Simulation summary

Compound & Symmetry & Method & VB spin splitting [meV] & Spin-splitting coefficient αVB [eV Å] & Conduction-band spin splitting Δc [meV] & Conduction-band spin-splitting constant α [eV Å] \\
\hline
K2PtCl4 & P4/mmm & r2SCAN+SOC & 0.00 & 0.00 & 0.00 & 0.00 \\